Compound, Case, Theory, Remark, Result
"amorphous WO3 with 4.1 OH per nm² (a model of tungsten's native oxide), carrying the product of O-H* + Ru(dmbd)(CO)3 → O-Ru(CO)3(dmbd·H)*", "H2 adsorbed, 1.46 nm² cell", transition-state theory on HSE06-D3(BJ)//r2SCAN+rVV10, not checked against measurements; one patch of a glass that a learned potential made, activation energy for molecular desorption from the Arrhenius equation at 250 °C 0.06 eV; log10(k_des/s⁻¹) for molecular desorption at 150 °C 12.4; log10(k_des/s⁻¹) for molecular desorption at 250 °C 12.5; log10(k_des/s⁻¹) for molecular desorption at 350 °C 12.6; log10(k_des/s⁻¹) for molecular desorption at 450 °C 12.7
bare Mo(110), "reaction HfCp2Me2 → C12H15Hf* + H* (by C-H scission; HfCp2Me2 = bis(cyclopentadienyl)dimethylhafnium), 1.12 nm² cell", RPBE//r2SCAN+rVV10, r2SCAN+rVV10 missed its lab check on barriers; a lower path may exist; other bonds change too; the saddle may be that of another motion, ΔE‡ relative to the separated reactants 0.81 eV